DFT results

Formula & Space group & Case & Functional & Remark & Result \\
\hline
monoclinic HfO2 & P21/c & As on O's site, on the O site with 3 Hf neighbours at a mean 2.08 Å, net spin 0 μB at charge +1 and 1 μB at charge 0 & r2SCAN & it has rearranged away from the named sites; a lower electronic state was found; one charge is never the lowest (negative U); such values missed their lab check & relaxation energy in charge state +1, from the equilibrium geometry of charge state 0 1.53 eV; mean number of phonons emitted (Huang–Rhys factor) on relaxing in charge state +1 from the charge 0 geometry 46; effective phonon energy at charge +1, +1/0 configuration coordinate 29 meV; relaxation energy in charge state 0, from the equilibrium geometry of charge state +1 1.69 eV; mean number of phonons emitted (Huang–Rhys factor) on relaxing in charge state 0 from the charge +1 geometry 71; effective phonon energy at charge 0, +1/0 configuration coordinate 21 meV \\
Al$_3$YN$_4$ & Cm & substitutional As impurity at the N site, atomically ordered alloy, substitution at the 2a Wyckoff site, 4 neighbouring Al atoms, average site–Al distance 2.02 Å & r2SCAN with HSE06 band edges & a lower state may be missing & maximum stable charge state, q$_{max}$ 3 e; lowest thermodynamically stable charge state 0.00 e \\
wurtzite gallium nitride & - & defect pair of a substitutional F impurity at the N site and a Ga vacancy, net magnetization 1 μB (q = 0), 0 μB (q = -1) & r2SCAN & - & total mass-weighted distortion ΔQ (0/-1) 1.43 amu^½ Å; largest single-atom relaxation between charge states 0 and -1 0.09 Å \\
SiO2 on relaxed Si0.25Ge0.75(001) & - & Si atom (bonded to 2 O at 1.62 to 1.64 Å and 2 Si at 2.34 to 2.37 Å; 0.2 Å into the amorphous SiO2 from the interface) in a stack & r2SCAN ΔSCF on HSE06 geometries & atoms' shifts narrowly missed their lab check; one small model of the interface; the alloy is an ordered stand-in; the frozen core made Si's shifts 12% too large in test molecules; includes this model's interface dipole & Si 2p chemical shift from the average binding energy in the bulk-like region of the Si$_{0.25}$Ge$_{0.75}$ 1.52 eV \\
amorphous Si$_3$N$_4$ with 4.3×10¹⁴ cm⁻² NH$_2$ and 4.3×10¹⁴ cm⁻² NH & - & reaction [C5HF6O2]* + MoCl5 → Cl* + [C5HF6O2]MoCl4 at a full inhibitor layer of hexafluoroacetylacetone (enol) (bound by Hhfac + NH2* → C5HO2F6* + NH3; 1.7 per nm²), 1.16 nm² periodic slab, gas held at 10 Pa & transition-state theory on optB88-vdW//r2SCAN+rVV10 & not checked against measurements; a higher saddle may lie on the way; its edge-sharing tetrahedra may be unusually reactive; one patch of a glass that a learned potential made; the slab has a lower form; with estimated vibrations & log10 of net reaction events per site per second at 250 °C, disregarding competing reactions -15.9; log10 of net reaction events per site per second at 400 °C, disregarding competing reactions -12.7; log10 of net reaction events per site per second at 550 °C, disregarding competing reactions -10.6 \\
an SnS-type monolayer of SnS & - & at -2% strain along the armchair axis with the other axis held, relaxed from a polar start & LDA & not checked against measurements; it has no polar well & valence band edge referenced to the upper vacuum level -4.585 eV; conduction band edge E$_c$ relative to the vacuum level on the upper side -3.522 eV \\
single Cr atom on free-standing monolayer 1H-WSe$_2$ with one Se of the top layer substituted by O & - & landing site when arriving from above, periodic 81-atom sheet & r2SCAN+rVV10 & - & HOMO energy referenced to vacuum at the atom-bearing face -4.04 eV; E$_{LUMO}$ − E$_{vac}$ (atom side) -3.74 eV \\
amorphous gallium-zinc oxide (5:1 Ga:Zn) & - & Ga atom (bonded to 4 O; to 5 O without the defect; 2.03 Å from the defect) at an O vacancy holding one H (charge +1; as H on metal; the missing O was bonded to 3 Ga; nearest metals Ga at 1.8 Å, Ga at 2.0 Å, Ga at 2.0 Å, Zn at 3.2 Å and Ga at 3.4 Å) & HSE06 on r2SCAN geometries & such values missed their lab check; a learned potential made the glass; includes a lasting rearrangement of the glass & quadrupole interaction constant C_Q of the ⁷¹Ga nucleus 19.4 MHz \\
reaction in water of the NH$_2$O⁻ anion with the silicon nitride model compound Si(NH$_2$)$_3$-NHSiH$_3$ to break the Si–N bond & - & plus 3 explicit H2O, etchant conc. 1 M, proceeding associatively & LC-ωPBE-D3(BJ)/SMD//B3LYP-D4 & this method missed its lab check; the change with temperature is unreliable; ωB97M-V's Si-N barriers are far below those from measured etch rates & log10 of the Eyring rate constant per bond (s⁻¹) at 80 °C and 1 M etchant 1.9 \\
substrate-free film with 6 layers of cations cut parallel to (100) from a theta-phase Al$_2$O$_3$ crystal (C2/m) & - & indexed using lattice parameters 11.8, 2.9 and 5.6 Å, applied biaxial strain of -2%, nothing adsorbed & LDA on r2SCAN+rVV10 geometries & not checked against measurements & specific surface energy (mean of both faces, relative to the equally strained crystal) 0.8 J/m2; energy relative to the bulk α (corundum, R-3c) phase without strain 279.9 meV per cation; energy of the equally strained crystal that it was cut from relative to the bulk α (corundum, R-3c) phase without strain 143.1 meV per cation; magnitude of the vacuum-level step across the film 0.00 eV \\
gaseous InH(OiPr) & - & name: hydrido(isopropoxo)indium & ωB97M-V//ωB97X-D3(BJ) & - & In 5p AO contribution to the ionized MO (vertical ionization) 30 %; In 5s AO contribution to the ionized MO (vertical ionization) 30 %; H 1s AO contribution to the ionized MO (vertical ionization) 16 %; O 2p AO contribution to the ionized MO (vertical ionization) 14 %; share of the vertical-ionization hole orbital not accounted for by the isolated atoms' occupied shells 7 %; √⟨r²⟩ of the orbital emptied upon vertical ionization 2.0 Å \\
Al(CH$_3$)$_2$Cl* → Al(CH$_3$)Cl* + CH$_3$* on Rh(111) & - & - & harmonic transition-state theory on optB88-vdW//rev-vdW-DF2 & the same calculation in rev-vdW-DF2 missed its lab check on barriers; it probably has a faster way to split & 200 °C forward rate constant, log10(k/s⁻¹) 12.2; 300 °C forward rate constant, log10(k/s⁻¹) 12.2; 400 °C forward rate constant, log10(k/s⁻¹) 12.3; base-10 logarithm of the per-site reverse rate constant in s⁻¹ at 300 °C and unit coverages 9.2; log₁₀ of the surface reaction probability per collision from the gas phase at 300 °C 0.0 \\
gaseous SnF3⁻ & - & singlet, anion of: tin trifluoride & ωB97X-D3(BJ) & - & Hirshfeld charge q(Sn) 0.21 e; Hirshfeld (stockholder) charge of each F atom -0.40 e \\
gaseous TaO2H⁻ & - & doublet, anion of: hydridodioxotantalum & ωB97X-D3(BJ) & - & harmonic normal-mode frequency no. 1 of 6 counted from the lowest 278 cm^-1; harmonic normal-mode frequency no. 2 of 6 counted from the lowest 389 cm^-1; harmonic normal-mode frequency no. 3 of 6 counted from the lowest 602 cm^-1; harmonic normal-mode frequency no. 4 of 6 counted from the lowest 892 cm^-1; harmonic normal-mode frequency no. 5 of 6 counted from the lowest 954 cm^-1; harmonic normal-mode frequency no. 6 of 6 counted from the lowest 1647 cm^-1 \\
cyclic CH$_2$CH$_2$CH$_2$CH$_2$CH$_2$ adsorbed on the Si-terminated (10-11) surface of hexagonal MoSi$_2$ & - & - & detailed balance with unit sticking on rev-vdW-DF2 & this method missed its lab check on binding energies & log10(k$_d$/s⁻¹) for desorption at 200 °C 11.6; log10(k$_d$/s⁻¹) for desorption at 300 °C 12.2; log10(k$_d$/s⁻¹) for desorption at 400 °C 12.7 \\
amorphous gallium-zinc oxide (1:5 Ga:Zn) & - & Zn atom (neighbours O at 1.92, 1.98, 2.01, 2.22 and 2.41 Å; nearest metal Ga at 2.93 Å; 2.65 Å from the defect) at interstitial H (charge 0; as H on metal; nearest metals Zn at 1.8 Å, Zn at 1.8 Å, Zn at 2.7 Å, Zn at 2.9 Å and Zn at 2.9 Å) & r2SCAN & a learned potential made the glass; the isotropic part lacks core polarization; this form is never the stable one in HSE06 & isotropic ⁶⁷Zn hyperfine coupling constant -7.6 MHz; smallest-magnitude principal component of the zinc-67 hyperfine interaction -7.4 MHz; ⁶⁷Zn hyperfine tensor eigenvalue of second-largest magnitude -7.6 MHz; largest-magnitude principal value of the ⁶⁷Zn hyperfine tensor -7.7 MHz \\
clean Mo(110) surface & - & surface Mo atom (bonded to 10 Mo, and to C of the adsorbate; level with the adsorbate-free surface's top heavy atom) beside intact adsorbed CF3COOH, surface coverage 0.89 nm⁻² & PBEsol ΔSCF on r2SCAN+rVV10 geometries & its lab check passed, but had no case like this & Mo 3d5/2 binding energy (referenced to the Fermi level, calibrated to one measured line) 227.57 eV; E$_B$(Mo 3d5/2) − E$_B$(substrate Mo 3d5/2) -0.33 eV \\
(2×2)-O_hcp/Ru(0001) at θ_O = 0.25 & - & surface Ru atom (bonded to 9 Ru, and to Cl of the adsorbate; 1.2 Å below the adsorbate-free surface's top heavy atom) beside intact adsorbed SiMe3Cl, surface coverage 0.99 nm⁻² & r2SCAN ΔSCF on r2SCAN+rVV10 geometries & its lab check passed, but had no case like this; at best metastable, as a reacted form is lower & Ru 3d5/2 binding energy (referenced to the Fermi level, calibrated to one measured line) 279.60 eV; E$_B$(Ru 3d5/2) − E$_B$(substrate Ru 3d5/2) -0.39 eV; Ru 3d5/2 initial-state shift vs. the substrate line -0.36 eV; final-state contribution to the Ru 3d5/2 core-level shift relative to the substrate peak -0.03 eV \\
model SiOCH: methylated a-SiO$_2$, 2.8 Si-CH$_3$ nm⁻², 1.4 OH nm⁻² & - & inhibitor layer of hexafluoroacetylacetone (enol) (bound by Hhfac + OH* → C5HO2F6* + H2O), lateral cell area: 1.45 nm² & ωB97M-V//r2SCAN+rVV10 & r2SCAN+rVV10 missed its lab check on layers' densities and losses; another form might fill its gaps; one patch of a glass that a learned potential made; the slab may have a lower form; this layer may not form & number of molecules per unit area at saturation (until sites run out or further molecules gain over 0.6 eV less than the first) 0.7 molecules per nm² \\
isolated system of one neutral helium atom and one neutral yttrium atom & - & lowest electronic state found, relative to the separated-atom limit & scalar-relativistic MP2 & not checked against measurements & interatomic potential at 3.5 Å 0.075 eV \\
gas-phase reaction Ti(NMe2)2 → Ti(NMe2) + NMe2 & - & - & a collision-limit estimate on CCSD(T)//PBE0-D3(BJ) & not checked against measurements; the program warned about an electronic state & log10 of the upper-bound first-order rate constant (s⁻¹) in the high-pressure limit at 200 °C -21.3; log10 of the upper-bound first-order rate constant (s⁻¹) in the high-pressure limit at 300 °C -14.2; log10 of the upper-bound first-order rate constant (s⁻¹) in the high-pressure limit at 400 °C -9.2 \\
amorphous gallium-zinc oxide (2:1 Ga:Zn) & - & Zn atom (bonded to 4 O at 1.95 to 2.11 Å), pristine structure from quench run 2 & HSE06 on r2SCAN geometries & such values missed their lab check; a learned potential made the glass & ⁶⁷Zn quadrupolar coupling constant C_Q 24.3 MHz \\
zinc-blende GeSi & F-43m & Ni on Si's site & HSE06 & unreliable, as a larger cell changes the relaxation energy greatly; this method missed its lab check on levels & mean energy of the phonons coupled to electron capture by a center of charge 0 28 meV \\
wurtzite-type GaN with yttrium substituted on 33.3% of the cation sites & - & zero pressure, one Ga$_{32}$Y$_{16}$N$_{48}$ SQS, single-domain state & r2SCAN+rVV10 & this method missed its lab check & piezoelectric strain constant d$_{33}$ 16.9 pm/V; piezoelectric strain constant d$_{31}$ -7.5 pm/V; piezoelectric strain constant d$_{15}$ -6.2 pm/V; substrate-clamped piezoelectric response d33,f along c 8.72 pm/V \\